DFT results

O at the asymmetric 70° grain boundary (10 -6 -4 1)/(8 -6 -2 -9) in hcp Ru, lowest arrangement found, 3.97 solute atoms per nm² | DFT (PBEsol) (remark: not checked against measurements; the solute changed the boundary's structure; a lower structure may exist) | segregation energy from its most stable site in bulk Ru (negative if bound) (mean per solute atom) -2.84 eV